At the scalar-relativistic r²SCAN level, the isolated neutral Ca–Nb diatomic system (lowest electronic state found, spin-unrestricted) shows a ⟨S^2⟩ at 2 Å separation of 8.94, a ⟨S^2⟩ at 2.2 Å separation of 9.17 and a ⟨S^2⟩ at 2.4 Å separation of 9.27.
According to scalar-relativistic r²SCAN, the isolated neutral Li–Al diatomic system (lowest electronic state found, spin-unrestricted) has a ⟨S^2⟩ at 0.25 Å separation of 2.02, a ⟨S^2⟩ at 0.3 Å separation of 2.05, a ⟨S^2⟩ at 0.35 Å separation of 2.14, a ⟨S^2⟩ at 0.4 Å separation of 2.10, a ⟨S^2⟩ at 0.45 Å separation of 2.08 and a ⟨S^2⟩ at 0.5 Å separation of 2.08.
At the scalar-relativistic r²SCAN level, the isolated neutral Na–Ge diatomic system (lowest electronic state found, spin-unrestricted) shows a ⟨S^2⟩ at 1.6 Å separation of 3.75, a ⟨S^2⟩ at 1.8 Å separation of 3.75, a ⟨S^2⟩ at 2 Å separation of 3.75, a ⟨S^2⟩ at 2.2 Å separation of 3.75 and a ⟨S^2⟩ at 2.4 Å separation of 3.75.
At the scalar-relativistic r²SCAN level, the isolated neutral Cr–Ag diatomic system (lowest electronic state found, spin-unrestricted) shows a ⟨S^2⟩ at 1.2 Å separation of 3.76, a ⟨S^2⟩ at 1.3 Å separation of 8.77, a ⟨S^2⟩ at 1.4 Å separation of 8.77, a ⟨S^2⟩ at 1.5 Å separation of 8.77, a ⟨S^2⟩ at 1.6 Å separation of 8.78 and a ⟨S^2⟩ at 1.8 Å separation of 8.80.
At the scalar-relativistic r²SCAN level, the isolated neutral He–Rb diatomic system (lowest electronic state found, spin-unrestricted) shows a ⟨S^2⟩ at 0.3 Å separation of 0.76, a ⟨S^2⟩ at 0.35 Å separation of 0.76, a ⟨S^2⟩ at 0.4 Å separation of 0.76, a ⟨S^2⟩ at 0.45 Å separation of 0.76, a ⟨S^2⟩ at 0.5 Å separation of 0.76 and a ⟨S^2⟩ at 0.6 Å separation of 0.76.
According to scalar-relativistic r²SCAN, the isolated neutral Fe–Pt diatomic system (lowest electronic state found, spin-unrestricted) has a ⟨S^2⟩ at 0.7 Å separation of 2.08, a ⟨S^2⟩ at 0.8 Å separation of 2.07, a ⟨S^2⟩ at 0.9 Å separation of 2.07, a ⟨S^2⟩ at 1 Å separation of 2.07, a ⟨S^2⟩ at 1.1 Å separation of 2.06 and a ⟨S^2⟩ at 1.2 Å separation of 2.00.
According to scalar-relativistic r²SCAN, the isolated neutral Li–V diatomic system (lowest electronic state found, spin-unrestricted) has a ⟨S^2⟩ at 0.3 Å separation of 2.00, a ⟨S^2⟩ at 0.35 Å separation of 0.00, a ⟨S^2⟩ at 0.4 Å separation of 0.00, a ⟨S^2⟩ at 0.45 Å separation of 0.00, a ⟨S^2⟩ at 0.5 Å separation of 0.00 and a ⟨S^2⟩ at 0.6 Å separation of 0.00.
At the scalar-relativistic r²SCAN level, the isolated neutral Ge–Pb diatomic system (lowest electronic state found, spin-unrestricted) shows a ⟨S^2⟩ at 0.35 Å separation of 2.01, a ⟨S^2⟩ at 0.4 Å separation of 1.00, a ⟨S^2⟩ at 0.45 Å separation of 1.04, a ⟨S^2⟩ at 0.5 Å separation of 2.01, a ⟨S^2⟩ at 0.6 Å separation of 2.01 and a ⟨S^2⟩ at 0.7 Å separation of 2.00.
At the scalar-relativistic r²SCAN level, the isolated neutral S–Tc diatomic system (lowest electronic state found, spin-unrestricted) shows a ⟨S^2⟩ at 2 Å separation of 8.77.
According to scalar-relativistic r²SCAN, an isolated pair of neutral Ti and In atoms (lowest electronic state found, spin-unrestricted) has a ⟨S^2⟩ at 2 Å separation of 8.75, a ⟨S^2⟩ at 2.2 Å separation of 8.75 and a ⟨S^2⟩ at 2.4 Å separation of 8.76.
According to scalar-relativistic r²SCAN, an isolated pair of neutral Sr and Sb atoms (lowest electronic state found, spin-unrestricted) has a ⟨S^2⟩ at 2.2 Å separation of 0.76, a ⟨S^2⟩ at 2.4 Å separation of 0.76, a ⟨S^2⟩ at 2.6 Å separation of 0.86 and a ⟨S^2⟩ at 2.8 Å separation of 0.92.
At the scalar-relativistic r²SCAN level, an isolated pair of neutral Si and Ti atoms (lowest electronic state found, spin-unrestricted) shows a ⟨S^2⟩ at 0.15 Å separation of 2.02, a ⟨S^2⟩ at 0.2 Å separation of 2.02, a ⟨S^2⟩ at 0.25 Å separation of 2.01, a ⟨S^2⟩ at 0.3 Å separation of 2.83, a ⟨S^2⟩ at 0.35 Å separation of 2.00 and a ⟨S^2⟩ at 0.4 Å separation of 2.01.
According to scalar-relativistic r²SCAN, the isolated neutral Mg–Cr diatomic system (lowest electronic state found, spin-unrestricted) has a ⟨S^2⟩ at 1 Å separation of 6.01, a ⟨S^2⟩ at 1.1 Å separation of 6.03, a ⟨S^2⟩ at 1.2 Å separation of 2.35, a ⟨S^2⟩ at 1.3 Å separation of 6.36, a ⟨S^2⟩ at 1.4 Å separation of 6.45 and a ⟨S^2⟩ at 1.5 Å separation of 6.54.
At the scalar-relativistic r²SCAN level, an isolated pair of neutral Cu and Hg atoms (lowest electronic state found, spin-unrestricted) shows a ⟨S^2⟩ at 2.4 Å separation of 0.76.
At the scalar-relativistic r²SCAN level, an isolated pair of neutral F and Na atoms (lowest electronic state found, spin-unrestricted) shows a ⟨S^2⟩ at 0.8 Å separation of 0.00, a ⟨S^2⟩ at 0.9 Å separation of 0.00, a ⟨S^2⟩ at 1 Å separation of 0.70, a ⟨S^2⟩ at 1.1 Å separation of 0.15, a ⟨S^2⟩ at 1.2 Å separation of 0.00 and a ⟨S^2⟩ at 1.3 Å separation of 0.00.
At the scalar-relativistic r²SCAN level, an isolated pair of neutral O and Bi atoms (lowest electronic state found, spin-unrestricted) shows a ⟨S^2⟩ at 0.2 Å separation of 3.76, a ⟨S^2⟩ at 0.25 Å separation of 3.76, a ⟨S^2⟩ at 0.3 Å separation of 3.76, a ⟨S^2⟩ at 0.35 Å separation of 3.75, a ⟨S^2⟩ at 0.4 Å separation of 3.76 and a ⟨S^2⟩ at 0.45 Å separation of 3.76.